With r2SCAN+rVV10, we obtain for the reaction HF(g) → HF(surface, split or whole) on amorphous Al2O3 with F (rearranged, 7.2 HF adsorbed per nm²) (1.11 nm² supercell) (remark: not checked against measurements; a rebuilt layer, which a real surface needn't reach; one patch of a glass that a learned potential made) an average reaction energy from zero to this coverage of -1.40 eV and a mean reaction energy between 5.4 nm⁻² and this coverage of -1.23 eV.
Calculations on the reaction 1/2 H2(g) → H(surface) on H/Mo(110) with 4.8 H atoms nm⁻² adsorbed on the originally clean surface (0.84 nm² supercell) with rev-vdW-DF2//r2SCAN+rVV10 (remark: r2SCAN+rVV10 missed its lab check) yield an average reaction energy from zero to this coverage of -0.72 eV and a mean reaction energy between 3.6 nm⁻² and this coverage of -0.72 eV.
With rev-vdW-DF2//r2SCAN+rVV10, we obtain for the reaction HF(g) → HF(surface, split or whole) on AlN(10-10), with one NH2 on each top Al and one H on each top N, after adsorbing 1.1 HF per nm² (0.93 nm² supercell) (remark: not checked against measurements) an average reaction energy from zero to this coverage of -1.74 eV.
Calculations on the reaction NH2(surface) + HBr(g) → Br(surface) + NH3(g) on β-Si3N4(0001) with 6.0 NH2 and 6.0 NH per nm², after replacing 4.0 NH2 per nm² by Br (1.50 nm² supercell) with RPBE//r2SCAN+rVV10 (remark: not checked against measurements) yield an average reaction energy from zero to this coverage of -0.33 eV and a mean reaction energy between 2.0 nm⁻² and this coverage of -0.25 eV.
With rev-vdW-DF2//r2SCAN+rVV10, we obtain for the reaction F(g) → F(surface) on F adsorbed on clean RuAl(110), coverage 12.0 nm⁻² (1.00 nm² supercell) (remark: r2SCAN+rVV10 missed its lab check; a rebuilt layer, which a real surface needn't reach; r2SCAN+rVV10's magnetism here may be an artefact) an average reaction energy from zero to this coverage of -5.25 eV.
With RPBE//r2SCAN+rVV10, we obtain for the reaction 1/2 O2(g) → O(surface) on O/Al(110) with 4.4 O atoms nm⁻² adsorbed on the originally clean surface (0.90 nm² supercell) (remark: r2SCAN+rVV10 missed its lab check; a rebuilt layer, which a real surface needn't reach) an average reaction energy from zero to this coverage of -3.94 eV and a mean reaction energy between 2.2 nm⁻² and this coverage of -4.21 eV.
Calculations on the reaction HCl(g) → HCl(surface, split or whole) on hydroxylated wurtzite ZnO(0001) with 5.6 nm⁻² bridging OH, dosed to an adsorbed HCl coverage of 5.5 nm⁻² (1.08 nm² supercell) with HSE06//r2SCAN+rVV10 (remark: not checked against measurements; a rebuilt layer, which a real surface needn't reach; the polar slab has an unscreened field) yield an average reaction energy from zero to this coverage of -1.77 eV and a mean reaction energy between 3.7 nm⁻² and this coverage of -1.36 eV.
Calculations on the reaction HCl(g) → HCl(surface, split or whole) on clean (100) surface of MgO following HCl adsorption to a coverage of 2.8 molecules/nm² (1.41 nm² supercell) with HSE06//r2SCAN+rVV10 (remark: not checked against measurements; a rebuilt layer, which a real surface needn't reach) yield an average reaction energy from zero to this coverage of -1.26 eV and a mean reaction energy between 0.7 nm⁻² and this coverage of -1.28 eV.
Calculations on the reaction OH(surface) + HF(g) → F(surface) + H2O(g) on hydroxylated monoclinic HfO2 (001) slab, 7.6 bridging OH per nm², 3.8 OH per nm² replaced by F (1.05 nm² supercell) with RPBE//r2SCAN+rVV10 (remark: not checked against measurements) yield an average reaction energy from zero to this coverage of -0.55 eV and a mean reaction energy between 1.9 nm⁻² and this coverage of -0.54 eV.
With RPBE//r2SCAN+rVV10, we obtain for the reaction Br(g) → Br(surface) on clean p(2×2)-reconstructed Si(100) surface with asymmetric (buckled) dimers after uptake of 8.5 Br atoms/nm² (1.18 nm² supercell) (remark: r2SCAN+rVV10 missed its lab check on metals; a rebuilt layer, which a real surface needn't reach) an average reaction energy from zero to this coverage of -2.59 eV.
Calculations on the reaction O(surface) + Br2(g) → 2 Br(surface) + 1/2 O2(g) on reconstructed bare β-Ga2O3(010) after substitution of Br for O (0.7 O sites per nm², 2 Br per site) (1.37 nm² supercell) with RPBE//r2SCAN+rVV10 (remark: not checked against measurements; a rebuilt layer, which a real surface needn't reach) yield an average reaction energy from zero to this coverage of -0.98 eV.
Calculations on the reaction 1/2 Br2(g) → Br(surface) on clean p(2×2)-reconstructed Ge(100) surface with asymmetric (buckled) dimers after uptake of 7.8 Br atoms/nm² (1.28 nm² supercell) with rev-vdW-DF2//r2SCAN+rVV10 (remark: r2SCAN+rVV10 missed its lab check on metals; a rebuilt layer, which a real surface needn't reach) yield an average reaction energy from zero to this coverage of -1.48 eV and a mean reaction energy between 6.2 nm⁻² and this coverage of -0.56 eV.